Q: What does r2SCAN+rVV10 give for In2BiAs in I-42d?
A: The Vzz at the Bi nucleus is -2.66 ×10²¹ V/m².

Task: estimate the DFT (r2SCAN) result for Rh4PtZn5 in P4/mmm.
Answer: Vzz at the Pt nucleus -3.75 ×10²¹ V/m² and η of the EFG at Pt 0.00

Task: estimate the DFT (r2SCAN) result for Mg2Ir4In2B in I4/mmm.
Answer: Vzz at the Ir nucleus 24.3 ×10²¹ V/m² and η of the EFG at Ir 0.62

Task: estimate the r2SCAN+rVV10 result for KAuPSe2S in C2/m.
Answer: Vzz at the Au nucleus -47.6 ×10²¹ V/m² and η of the EFG at Au 0.05

Task: estimate the DFT (r2SCAN) result for delafossite AuAlO2 in R-3m.
Answer: Vzz at the Au nucleus -12.8 ×10²¹ V/m², η of the EFG at Au 0.00, size of the Au NMR quadrupolar coupling CQ 169 MHz and highest nuclear quadrupole resonance frequency of gold 84.6 MHz

Task: estimate the DFT (r2SCAN) result for Na2SrOsO6 in P2_1/c.
Answer: Vzz at the Os nucleus -4.28 ×10²¹ V/m², η of the EFG at Os 0.38, size of the Os NMR quadrupolar coupling CQ 89.0 MHz and highest nuclear quadrupole resonance frequency of osmium 45.5 MHz

Task: estimate the DFT (r2SCAN) result for La2MnIr2 in Immm.
Answer: Vzz at the Ir nucleus 28.8 ×10²¹ V/m², η of the EFG at Ir 1, size of the Ir NMR quadrupolar coupling CQ 568 MHz and highest nuclear quadrupole resonance frequency of iridium 327 MHz

Task: estimate the DFT (r2SCAN) result for Ba2RuPtGa6 in R-3m.
Answer: Vzz at the Ru nucleus -0.83 ×10²¹ V/m²

Q: What does DFT (r2SCAN) give for NdIr4B4 in P4_2/n?
A: The Vzz at the Ir nucleus is -11.6 ×10²¹ V/m², the η of the EFG at Ir is 0.84, the size of the Ir NMR quadrupolar coupling CQ is 228 MHz and the highest nuclear quadrupole resonance frequency of iridium is 127 MHz.

Q: What does DFT (r2SCAN) give for CaIrZnGe2 in I-4m2?
A: The Vzz at the Ir nucleus is -7.49 ×10²¹ V/m² and the η of the EFG at Ir is 0.00.

Q: What does DFT (r2SCAN) give for SrY2Au2 in P4/mbm?
A: The Vzz at the Au nucleus is -21.3 ×10²¹ V/m², the η of the EFG at Au is 0.35, the size of the Au NMR quadrupolar coupling CQ is 282 MHz and the highest nuclear quadrupole resonance frequency of gold is 144 MHz.

Q: What does DFT (r2SCAN) give for Y2MgIr2 in C2/c?
A: The Vzz at the Ir nucleus is -31.0 ×10²¹ V/m², the η of the EFG at Ir is 0.21, the size of the Ir NMR quadrupolar coupling CQ is 611 MHz and the highest nuclear quadrupole resonance frequency of iridium is 308 MHz.

Task: estimate the DFT (r2SCAN) result for Ag4AuO4 in I4/m.
Answer: Vzz at the Ag nucleus -6.41 ×10²¹ V/m², Vzz at the Au nucleus 14.9 ×10²¹ V/m², η of the EFG at Au 0.00, size of the Au NMR quadrupolar coupling CQ 198 MHz and highest nuclear quadrupole resonance frequency of gold 98.8 MHz

Task: estimate the DFT (r2SCAN) result for Sr2PtAg3 in Cm.
Answer: Vzz at the Pt nucleus 13.5 ×10²¹ V/m² and η of the EFG at Pt 0.63

Q: What does r2SCAN+rVV10 give for HgSn2Bi2 in P4/mbm?
A: The Vzz at the Hg nucleus is 7.00 ×10²¹ V/m², the η of the EFG at Hg is 0.00, the size of the Hg NMR quadrupolar coupling CQ is 65.5 MHz and the highest nuclear quadrupole resonance frequency of mercury is 32.7 MHz.

Q: What does DFT (r2SCAN) give for Mg4AuSn in Pnma?
A: The Vzz at the Au nucleus is 19.7 ×10²¹ V/m², the η of the EFG at Au is 0.24, the size of the Au NMR quadrupolar coupling CQ is 261 MHz and the highest nuclear quadrupole resonance frequency of gold is 132 MHz.

Task: estimate the DFT (r2SCAN) result for Sr2Pt2Cu in Immm.
Answer: Vzz at the Pt nucleus -33.5 ×10²¹ V/m² and η of the EFG at Pt 0.95

Task: estimate the DFT (r2SCAN) result for DyIrSi3 in I4mm.
Answer: Vzz at the Ir nucleus -9.64 ×10²¹ V/m², η of the EFG at Ir 0.00, size of the Ir NMR quadrupolar coupling CQ 190 MHz and highest nuclear quadrupole resonance frequency of iridium 95.1 MHz

Task: estimate the DFT (r2SCAN) result for Sr5In in Cmmm.
Answer: Vzz at the In nucleus 8.43 ×10²¹ V/m², η of the EFG at In 0.39, size of the In NMR quadrupolar coupling CQ 157 MHz and highest nuclear quadrupole resonance frequency of indium 25.9 MHz

Task: estimate the DFT (r2SCAN) result for K3Os2P3 in P2_1/m.
Answer: Vzz at the Os nucleus -22.1 ×10²¹ V/m², η of the EFG at Os 0.45, size of the Os NMR quadrupolar coupling CQ 460 MHz and highest nuclear quadrupole resonance frequency of osmium 238 MHz

Q: What does DFT (r2SCAN) give for La3Pt2Al9 in Immm?
A: The Vzz at the Pt nucleus is -3.88 ×10²¹ V/m² and the η of the EFG at Pt is 0.41.

Task: estimate the DFT (r2SCAN) result for Zr12PtIn3 in P4/mmm.
Answer: Vzz at the Pt nucleus -2.33 ×10²¹ V/m² and η of the EFG at Pt 0.00

Q: What does DFT (r2SCAN) give for Sr2HgF6 in Immm?
A: The Vzz at the Hg nucleus is -1.11 ×10²¹ V/m² and the η of the EFG at Hg is 0.90.

Task: estimate the DFT (r2SCAN) result for Y2AuSi2 in C2/m.
Answer: Vzz at the Au nucleus 16.5 ×10²¹ V/m², η of the EFG at Au 0.17, size of the Au NMR quadrupolar coupling CQ 218 MHz and highest nuclear quadrupole resonance frequency of gold 110 MHz